First-principles data

crystal & space group & case & method & remark & result \\
\hline
Nb2Cr3Mo & R-3m & - & MN15-L & - & average DOS within approximately ±0.2 eV of the Fermi level 1.131 states/eV per atom \\
2H-vanadium disulfide & - & - & rVV10 & - & average DOS within approximately ±0.2 eV of the Fermi level 0.410 states/eV per atom; DOS spin polarization near EF -53.63 %; largest local spin magnetic moment μ_spin 0.790 μB \\
As2Ge2NbTi & P4mm, tetragonal & - & GGA-PBEsol & - & average DOS within approximately ±0.2 eV of the Fermi level 0.274 states/eV per atom; Voigt–Reuss–Hill shear modulus 94.33 GPa; modulus of elasticity (Hill average) 230.9 GPa; elastic constant C11 256.2 GPa; elastic constant C12 91.91 GPa; elastic constant C13 63.24 GPa \\
AuInNi & F-43m, cubic & - & r²SCAN & - & average DOS within approximately ±0.2 eV of the Fermi level 0.527 states/eV per atom; average band velocity magnitude at EF 7.637 10⁵ m/s; intraband plasma frequency ωp (isotropic average) 7.047 eV; orientation-averaged ρλ product 8.135 10⁻¹⁶ Ω m² \\
CaPd2Zr & P4/mmm, tetragonal & - & rSCAN & doubtful & average DOS within approximately ±0.2 eV of the Fermi level 0.605 states/eV per atom; average band velocity magnitude at EF 4.660 10⁵ m/s \\
Sc3Ag2Zn3 & P-62m & - & r²SCAN+SOC & - & average DOS within approximately ±0.2 eV of the Fermi level 0.800 states/eV per atom \\
Ag2PdPt5 & Immm, orthorhombic & +1.6% strain applied along the [001] axis & HSE & - & average DOS within approximately ±0.2 eV of the Fermi level 0.665 states/eV per atom; elastic strain energy 1.611 meV per atom; stress along the uniaxial loading direction (positive for tension) 2.349 GPa \\
Rh3Sn & P63/mmc, hexagonal & - & vdW-DF3-opt2 & - & average DOS within approximately ±0.2 eV of the Fermi level 0.843 states/eV per atom \\
Al2MgSrZn & I-4m2, tetragonal & - & r²SCAN & - & average DOS within approximately ±0.2 eV of the Fermi level 0.416 states/eV per atom; intraband plasma frequency ωp (isotropic average) 5.340 eV; intraband plasma frequency ωp (E ∥ ab) 4.925 eV; unscreened plasma frequency along c 6.085 eV; orientation-averaged ρλ product 14.30 10⁻¹⁶ Ω m²; resistivity–mean free path product in the basal plane 16.24 10⁻¹⁶ Ω m² \\
full-Heusler Fe2SiV & - & at 7.5 GPa & OFR2 & - & average DOS within approximately ±0.2 eV of the Fermi level 0.886 states/eV per atom; average band velocity magnitude at EF 1.607 10⁵ m/s; DOS spin polarization near EF 87.22 %; largest local spin magnetic moment μ_spin 0.509 μB \\
Ge2Rh2Ti & I4/mmm, tetragonal & +2% isotropic strain within the (001) plane & GGA-PBEsol & - & average DOS within approximately ±0.2 eV of the Fermi level 0.638 states/eV per atom; elastic strain energy 9.796 meV per atom; half-trace of the in-plane stress tensor (compression negative) 4.795 GPa \\
Al2CuZr & P4/mmm, tetragonal & - & DFT-LDA & - & average DOS within approximately ±0.2 eV of the Fermi level 0.379 states/eV per atom; average band velocity magnitude at EF 5.572 10⁵ m/s \\